First-principles data

According to HSE06, an O atom (bonded to 2 Ga at 1.85 to 1.86 Å and 1 In at 2.20 Å; 2.5 Å from the defect's centre; 2.4 Å into the amorphous InGaZnO4 from the interface) at an O vacancy with 2 N in place of 2 O beside it (charge +2; 1.1 Å into the amorphous InGaZnO4 from the interface) in a stack of amorphous SiO2 on amorphous InGaZnO4 (remark: one small model of the interface; includes a wider rearrangement of the stack; an unsure alignment) has an oxygen partial atomic charge (IAO scheme, ground state) of -0.80 e.

At the RPBE level, an isolated Zr adatom at the A-type step (square microfacet) of Ru(0001) (remark: the same calculation in r2SCAN+rVV10 missed its lab check on metal adatoms) shows an energy change on adsorbing a free atom at the step's foot (negative if bound) of -7.360 eV.

According to r2SCAN+rVV10, a slab model of the tetragonal ZrO₂ (101) surface (P42/nmc, free-standing, 6 cation layers) (indexed on a 3.6 × 3.6 × 5.2 Å cell, with 2 H2O taken up on each face, doped with 1 Al for Zr and 1 interstitial H per 45 Å² cell, dopants in the second cation layer) (remark: not checked against measurements) has an average bond-vector distortion on doping, cation layer 1 counted from the dopant side of 0.38 Å, an average bond-vector distortion on doping, cation layer 2 counted from the dopant side of 0.28 Å, an average bond-vector distortion on doping, cation layer 3 counted from the dopant side of 0.10 Å, an average bond-vector distortion on doping, cation layer 4 counted from the dopant side of 0.03 Å, an average bond-vector distortion on doping, cation layer 5 counted from the dopant side of 0.01 Å and an average bond-vector distortion on doping, cation layer 6 counted from the dopant side of 0.01 Å.

According to LAK on r2SCAN geometries, a Zn atom (bonded to 4 O; 3.49 Å from the defect) at interstitial H (charge +1; as a hydroxyl; nearest metals Zn at 2.3 Å, Zn at 2.3 Å, Zn at 2.6 Å, Zn at 2.6 Å and Zn at 2.7 Å) in amorphous In-Zn oxide (In:Zn = 1:5) (remark: such values missed their lab check; a learned potential made the glass; the sign means little, as η is near 1) has a QCC C_Q for Zn-67 of -16.0 MHz.

According to ωB97M-V/SMD//B3LYP-D4 with 12 explicit outer waters, the aqueous acid–base equilibrium [Au(C₂HO₄)(H₂O)] ⇌ H⁺ + [Au(C₂O₄)(H₂O)]⁻ (ligand, in any protonation state: oxalate) (remark: this method missed its lab check; the method's mean absolute error on like measurements is 1.6 log units) has a −log₁₀ K_a (T = 25 °C) of 1.1 and a standard reaction Gibbs energy at 25 °C of 6.2 kJ/mol.

At the ωB97M-V//ωB97X-D3(BJ) level, the pre-reactive complex for the protonolysis reaction Sc(OH)Br₂ + H₂O → Sc(OH)₂Br + HBr in the gas phase (S = 0) (remark: not checked against measurements) shows an enthalpy at 298 K with respect to the infinitely separated reactants of -114.0 kJ/mol.

At the PBEsol on HSE06 geometries level, a Mg dopant on a Zr site paired with a Ta dopant on a Zr site in monoclinic zirconium(IV) oxide (charge -2, spin 1/2, about C1 symmetry, nucleus: Ta with 7 O at 2.00 to 2.25 Å, part of the defect and with the most spin) shows a site spin magnetisation (Voronoi-cell integration) of 0.456 electrons.

According to r2SCAN-D4/SMD//B3LYP-D4, the aqueous oxidation of the Ge-Ge bond of GeH-Ge at a corner of a ten-atom cage cut from germanium and capped with H, as on a (111) face (a cluster model of germanium) by HO2⁻ (with 3 extra water molecules treated explicitly, 1 mol L⁻¹ etchant, oxidation via a multistep mechanism) (remark: this method missed its lab check) has a Gibbs free energy of the reactant complex relative to the separated reactants at 25 °C of 18.5 kJ/mol, an intermediate Gibbs free energy w.r.t. reactants at infinite separation (unbroken bond, 25 °C) of 86.5 kJ/mol, a ΔG(TS2) vs. separated reactants (Ge–O formation, Ge–Ge and O–O scission, H transfer, 25 °C) of 80.7 kJ/mol and a G(product complex) − G(separated reactants) at 25 °C of -288.8 kJ/mol.

According to r²SCAN, an interstitial H atom in zircon-type ZrSiO₄ (charge +1, C1 symmetry, local vibrational mode: the 4th highest of 4, mostly of atoms other than the defect's H, in a phonon gap) (remark: its lab check passed, but had no case like this) has a Δω_harm (H→D at the defect) of -8.9 cm-1 and a harmonic frequency ratio r = ω(H)/ω(D) for deuterium substitution of the defect's hydrogen of 1.012.

According to PBEsol, the band of the In-O stretch of OH bonded to In (one mode per cell) at the reacting site after the step In-O-H* + HfCl4 → In-O-HfCl3* + HCl (earlier: InMe3 binds at O-H and loses Me as CH4, then H2O replaces the grafted group's Me with OH, releasing CH4 (twice)) on α-cristobalite SiO₂(101) surface with 4.9 single silanol groups per nm² (slab model with a cell area of 1.6 nm²) (remark: not checked against measurements; another conformer than in r2SCAN+rVV10; the product may have lower forms) has an infrared band strength per cell for out-of-plane polarisation of 0.7 km/mol.

At the PBEsol on r2SCAN+rVV10 geometries level, a free-standing (001) film of 6 cation layers cut from polar orthorhombic (Pca21) ZrO2 (polar axis c, 1×2 cell, with 2 × (OH⁻ added on the positive face and H⁺ added on the negative face), doped with 1 Ca for Zr and 1 O vacancy per 53 Å² cell, dopants in the outermost cation layer at the polarization's positive face) (remark: not checked against measurements; the doped film is only metastable; sensitive to the arrangement of H) shows a doping-induced change in the vacuum level difference (positive polar surface minus negative polar surface) of 0.78 eV.

At the optB88-vdW//rev-vdW-DF2 level, Al(acac)(CH3) adsorbed on Al/Cu-terminated θ-CuAl2(101) (acac: acetylacetonate) (remark: the same calculation in rev-vdW-DF2 missed its lab check) shows an energy of formation from Al(s), CH₄(g), H₂O(g) and H₂(g) of 2.32 eV.